{"compound": "ZrN(100) at zero adsorbate coverage", "system": "etch step Cl2(g) → 2 Cl (each on 1 Zr) (Cl2 breaking its Cl-Cl bond), in-plane supercell area: 1.36 nm2", "method": "r²SCAN+rVV10", "remark": "not checked against measurements; its electronic state is in doubt", "reaction energy relative to the separated reactants [eV]": -7.09}
{"compound": "monoclinic arsenic selenide", "space_group": "P21/c", "system": "substitutional Mo impurity at the As site, Wyckoff position 4e, coordinated by 3 Se at 2.43 Å on average", "method": "r²SCAN+rVV10", "Q_Bader(Mo), q = +2 [e]": 1.26, "Q_Bader(Mo), q = +1 [e]": 1.19, "Q_Bader(Mo), q = 0 [e]": 1.12, "Q_Bader(Mo), q = -1 [e]": 1.15, "Q_Bader(Mo), q = -2 [e]": 0.97}
{"compound": "tetragonal (P42/nmc) HfO2 with Al on 6.25% of the cation sites and Nb on 6.25% of the cation sites", "system": "stress-free, one quasi-random Hf28Al2Nb2O64 cell", "method": "DFT (r2SCAN)", "remark": "not checked against measurements; the tetragonal cell is distorted, and is tetragonal only on average", "shortest pseudocubic lattice parameter [angstrom]": 5.042, "intermediate axis length of the pseudocubic unit cell [angstrom]": 5.081, "longest edge of the pseudocubic cell [angstrom]": 5.248}
{"compound": "bare Ta(110)", "system": "surface Ta atom (bonded to H and 10 Ta; level with the adsorbate-free surface's top heavy atom; one of 2 alike) beside reacted EtOH (split into C2H5O (on Ta) and H (on Ta)), coverage 0.81 per nm²", "method": "r²SCAN+rVV10", "remark": "other products may be lower", "tantalum–hydrogen bond length [angstrom]": 2.04, "lower end of the Ta–Ta bond-length range [angstrom]": 2.78, "d_max(Ta–Ta) [angstrom]": 3.33}
{"compound": "ZB gallium arsenide", "system": "substitutional Cl impurity at the As site, charge state 0, optimized geometry with off-center Cl, 1E20 defects/cc", "method": "r²SCAN + T-matrix and Boltzmann transport", "remark": "this method missed its lab check; rough, as an atom is too loosely held to be harmonic", "mean phonon-defect scattering rate τ⁻¹ at 0.5 THz from the force-constant perturbation VK alone [ns⁻¹]": 1.2, "mean phonon-defect scattering rate τ⁻¹ at 1 THz from the force-constant perturbation VK alone [ns⁻¹]": 180, "mean phonon-defect scattering rate τ⁻¹ at 1.5 THz from the force-constant perturbation VK alone [ns⁻¹]": 130, "mean phonon-defect scattering rate τ⁻¹ at 2 THz from the force-constant perturbation VK alone [ns⁻¹]": 77, "mean phonon-defect scattering rate τ⁻¹ at 3 THz from the force-constant perturbation VK alone [ns⁻¹]": 78, "mean phonon-defect scattering rate τ⁻¹ at 4 THz from the force-constant perturbation VK alone [ns⁻¹]": 230}
{"compound": "Pca2_1 HfO2 (001) slab in vacuum (6 cation layers)", "system": "polar direction [001], 1×2 periodicity, OH⁻/H⁺ adsorbed on the positive/negative surface, 1 of each ion per 52 Å² cell", "method": "r²SCAN+rVV10", "remark": "not checked against measurements", "⟨dM–O⟩ for μ_2-O at the positive polar surface [angstrom]": 1.97, "average Bader charge on O atoms bonded to 2 cations at the positively polarized surface [e]": -1.24, "⟨dM–O⟩ for μ_3-O at the positive polar surface [angstrom]": 2.09, "average Bader charge on O atoms bonded to 3 cations at the positively polarized surface [e]": -1.33, "⟨dM–O⟩ for μ_4-O at the positive polar surface [angstrom]": 2.25, "average Bader charge on O atoms bonded to 4 cations at the positively polarized surface [e]": -1.37}
{"compound": "12.5 cat.% Al-doped HfO2 in the m-phase (P21/c) with 3.12% of its O sites vacant for charge balance and the dopants progressively filling adjoining cation layers perpendicular to the b direction of the ferroelectric cell", "system": "Hf28Al4O62 supercell, zero stress", "method": "DFT (r2SCAN)", "remark": "not checked against measurements", "tr(ε∞)/3": 4.31}
{"compound": "the gas-phase dissociative ionization e⁻ + Mo(OMe)3 → Mo(OMe)2 + OCH3⁺ (rearranged) + 2 e⁻", "method": "PBE0-D3(BJ)//ωB97X-D3(BJ)", "remark": "not checked against measurements; a ground state's spin is unsure", "thermochemical onset at 0 K [eV]": 11.48}
{"compound": "pseudomorphic Al on Ir(100)", "method": "DFT (PBEsol)", "remark": "the same calculation in r2SCAN+rVV10 missed its lab check on wetting", "per-atom energy of deposited monolayer 1 relative to the unstrained bulk metal (negative if the film wets the substrate) [eV]": -1.39, "film growth energy per atom for monolayer 2, referenced to the relaxed bulk metal [eV]": -0.20, "film growth energy per atom for monolayer 3, referenced to the relaxed bulk metal [eV]": -0.01, "Δγ = (EML/sub − E_sub − N E_bulk)/A [J/m²]": -3.04, "first-layer binding energy per atom with respect to isolated gas-phase atoms (positive if bound) [eV]": 5.20, "energy per film atom to move the first monolayer from on top of the substrate to just below its top layer [eV]": -0.08}
{"compound": "Sc2Pt", "space_group": "Pnma", "system": "r2SCAN-relaxed structure, b < a < c", "method": "hybrid DFT (HSE06)", "average carrier speed at the Fermi level [×10⁵ m/s]": 2.38}
{"compound": "reaction Mo(CH2CHCH2)Cp(CO)2* + O* → Mo(CH2CCH2)Cp(CO)2* + OH* on Mo(111)", "method": "optB88-vdW//rev-vdW-DF2", "remark": "this method puts whole depositions too far uphill", "reaction energy E_rxn, non-interacting separate adsorbates [eV]": -0.90}
{"compound": "F interstitial at the asymmetric Σ75 (3 -4 0)/(2 -11 10) grain boundary in fcc Cu (misorientation 52.2°)", "system": "site ranked 3 of 62 by stability with a machine-learned interatomic potential (1 = most stable), 1.04 solute atoms/nm²", "method": "RPBE", "remark": "not checked against measurements; may depend on the cell's size", "segregation energy, E_seg = E(segregated) − E(most stable site in bulk Cu) [eV]": -0.95}
{"compound": "hafnium silicate", "space_group": "I41/amd", "system": "Si monovacancy, charge 0, spin 1, about C1 symmetry, nucleus: Hf with 8 O at 1.97 to 2.36 Å, 4.19 Å from the atom with the most spin", "method": "PBEsol on HSE06 geometries", "remark": "a lower, rearranged state exists; the state is in doubt; the isotropic part lacks core polarization", "¹⁷⁷Hf Fermi contact hyperfine interaction [MHz]": 8.35, "b(¹⁷⁷Hf) in A∥ = a + 2b [MHz]": 0.92}
{"compound": "the gas-phase dissociation ScCl3(CO) → ScCl3 + CO", "method": "ωB97M-V//ωB97X-D3(BJ)", "remark": "not checked against measurements", "bond cleavage energy at 0 K [eV]": 0.64}
{"compound": "CH3OH on the (111) surface of rhodium precovered with 6.0 chlorine atoms per nm²", "system": "periodic surface cell of 1.01 square nanometres", "method": "RPBE//rev-vdW-DF2", "remark": "the same calculation in rev-vdW-DF2 missed its lab check on clean surfaces", "adsorbate binding energy (negative = attractive) [eV]": 0.00, "coverage-induced change in adsorption energy from the clean surface (positive if weaker) [eV]": 0.03}
{"compound": "gas-phase dissociative ionization e⁻ + BMe2(NH3) → BMe2⁺ + NH3 + 2 e⁻", "method": "CCSD(T)//ωB97X-D3(BJ)", "remark": "not checked against measurements", "thermochemical onset at 0 K [eV]": 6.89}
{"compound": "formation of Ru(N(CH3)2)Cl3 and SiH3Cl from RuCl4 and SiH3N(CH3)2 by gas-phase ligand exchange", "method": "ωB97X-D3(BJ)", "reacting Si-N bond distance in reactant 2 [angstrom]": 1.72, "BO_Mayer(Si–N) of the reacting bond in reactant 2": 1.11, "silicon partial charge in reactant 2 (Hirshfeld scheme) [e]": 0.34}
{"compound": "amorphous phase of In-Ga-Zn-O with 1:1:2 cation stoichiometry", "system": "H atom (neighbours Zn at 1.71 Å (which has 3 O), In at 1.91 Å (5 O); nearest O at 2.65 and 2.67 Å) at interstitial H (charge -1; as H on metal; nearest metals Zn at 1.7 Å, In at 1.9 Å, Zn at 3.2 Å, Ga at 3.3 Å and Ga at 3.3 Å)", "method": "LAK on r²SCAN geometries", "remark": "such values missed their lab check, which had only other elements; a learned potential made the glass; usually not the lowest form at this charge", "²H C_Q [MHz]": 0.077, "asymmetry parameter of the nuclear quadrupole interaction": 0.05}
{"compound": "zinc blende GeSi", "system": "substitutional Cu impurity at the Ge site", "method": "DFT (r2SCAN)", "nearest-neighbour distance dNN of Cu (neighbour: Si), charge -1 [angstrom]": 2.23, "Cu off-site displacement, q = -1 [angstrom]": 0.05, "nearest-neighbour distance dNN of Cu (neighbour: Si), charge -2 [angstrom]": 2.22, "Cu off-site displacement, q = -2 [angstrom]": 0.02}
{"compound": "(Al + F)-doped rutile TiO2 (16-f.u. cell, 1 Ti replaced with Al, 1 O replaced with F)", "system": "most stable configuration found, cell and ions fully relaxed, Cm symmetry, ideal rutile axes (a ≤ b)", "method": "DFT (LDA)", "remark": "the same calculation in r2SCAN+rVV10 missed its lab check; the cell is polar, so this may be a frozen ferroelectric's response; undoped rutile TiO2 comes out much too soft", "soft-mode frequency ωs in the a direction [cm⁻¹]": 127, "soft-mode frequency along the b axis [cm⁻¹]": 127, "polar soft-mode frequency ωSM along c [cm⁻¹]": 85, "soft-mode share of the a-axis lattice permittivity": 0.20, "relative contribution of the soft mode to the lattice dielectric constant along b": 0.20, "c-axis soft-mode contribution normalized to the c-axis ionic dielectric constant": 0.34}
{"compound": "SiGe (F-43m) with Al on 6.25% of the Si sites (1.5×10²¹ cm⁻³)", "system": "ordered alloy, periodic array of neutral dopants, at the undoped r2SCAN lattice, no spin-orbit coupling", "method": "HSE06 on r²SCAN geometries", "remark": "not checked against measurements", "position of the L conduction-band minimum relative to Ec before doping [eV]": 0.426, "L-valley energy shift with respect to the CB edge due to doping [eV]": 0.067}
{"compound": "WCl5 on hydroxyl-covered rutile SnO2 (110) with μ1-OH and bridging OH densities of 4.7 and 4.7 nm⁻², respectively", "system": "adsorbed as the whole molecule, 0.78 per square nanometre", "method": "r²SCAN+rVV10", "remark": "the gap nearly closes, so it's sensitive to the cell and method; a bond of the surface opens", "shortest adsorbate–surface W–O distance [angstrom]": 1.79, "shortest hydrogen bond donated by surface O-H groups, H···Cl distance [angstrom]": 2.03, "largest change in W-Cl bond length on adsorption [angstrom]": 0.151}
{"compound": "gaseous Fe(PF3)⁺", "system": "quartet, cation of: (trifluorophosphine)iron", "method": "ωB97X-D3(BJ)", "energy of zero-point vibrations [eV]": 0.290, "ω_min (harmonic) [cm⁻¹]": 144, "highest vibrational frequency in the harmonic approximation [cm⁻¹]": 990}
{"compound": "silicon-I", "system": "Pb at a substitutional site, neutral charge state", "method": "r²SCAN + T-matrix and Boltzmann transport", "remark": "this method missed its lab check; rough, as it's largely extrapolated to long waves", "κph (T = 300 K, n_def = 1 × 10²¹ cm⁻³) [W/m·K]": 16.3}